Computed values

We ran PBEsol on BNi₄Y (space group P6/mmm) (r2SCAN-relaxed structure) and found that its product of bulk resistivity and electron mean free path for current along a, with constant mean free path is 24.2 ×10⁻¹⁶ Ω m², its resistivity–mean free path product for transport along c, constant-λ approximation is 9.31 ×10⁻¹⁶ Ω m² and its resistivity-mean free path product ρλ in the constant-λ approximation (from the orientationally averaged conductivity) is 15.8 ×10⁻¹⁶ Ω m².

We ran TASK on L10 PdZn (space group P4/mmm) (remark: not checked against measurements) and found that its product of bulk resistivity and electron mean free path for current along a, with constant mean free path is 14.3 ×10⁻¹⁶ Ω m², its resistivity–mean free path product for transport along c, constant-λ approximation is 7.32 ×10⁻¹⁶ Ω m² and its (ρ₀λ)_avg, average over transport directions, constant mean free path is 10.9 ×10⁻¹⁶ Ω m².

We ran r²SCAN+SOC on B19′ CuZr (relaxed using the r2SCAN functional, a the shortest axis and c the longest) (remark: the lattice has imaginary phonons at 295 K in one or more functionals) and found that its resistivity-mean free path product ρλ in the constant-λ approximation (from the orientationally averaged conductivity) is 15.4 ×10⁻¹⁶ Ω m².

When YB6 (space group Pm-3m) (r2SCAN structure) is calculated with LAK, the ρ₀λ product (constant mean free path approximation) is 15.6 ×10⁻¹⁶ Ω m².

When CuSnZr (space group Pnma) (at the r2SCAN equilibrium geometry, lattice constants ordered b < a < c) is calculated with PBEsol, the product of bulk resistivity and electron mean free path for current along a, with constant mean free path is 14.1 ×10⁻¹⁶ Ω m², the ρλ along the b axis at constant λ is 28.9 ×10⁻¹⁶ Ω m², the resistivity–mean free path product for transport along c, constant-λ approximation is 28.6 ×10⁻¹⁶ Ω m² and the resistivity-mean free path product ρλ in the constant-λ approximation (from the orientationally averaged conductivity) is 21.4 ×10⁻¹⁶ Ω m².

We ran PBEsol on LuPdGa (space group Pnma) (r2SCAN structure, axes b < a < c) and found that its product of bulk resistivity and electron mean free path for current along a, with constant mean free path is 10.7 ×10⁻¹⁶ Ω m², its ρλ along the b axis at constant λ is 12.2 ×10⁻¹⁶ Ω m², its resistivity–mean free path product for transport along c, constant-λ approximation is 22.3 ×10⁻¹⁶ Ω m² and its resistivity-mean free path product ρλ in the constant-λ approximation (from the orientationally averaged conductivity) is 13.6 ×10⁻¹⁶ Ω m².

We ran r²SCAN+SOC on Lu3Ni6Si2 (space group Im-3m) (r2SCAN structure) and found that its ρ₀λ product (constant mean free path approximation) is 54.9 ×10⁻¹⁶ Ω m².

We ran LAK on InLu₂Ni₂ (space group P4/mbm) (r2SCAN-relaxed structure) and found that its product of bulk resistivity and electron mean free path for current along a, with constant mean free path is 18.8 ×10⁻¹⁶ Ω m², its resistivity–mean free path product for transport along c, constant-λ approximation is 12.6 ×10⁻¹⁶ Ω m² and its resistivity-mean free path product ρλ in the constant-λ approximation (from the orientationally averaged conductivity) is 16.2 ×10⁻¹⁶ Ω m².